compound  theory  work of separation per unit area [J m-2]  minimum interfacial distance [Å]  contact potential difference Φ(RuO2) − Φ(Cu) [eV]
film of rutile RuO2(110) on fcc Cu(111), coincidence cell 3  r2SCAN+rVV10  1.97  1.87  0.589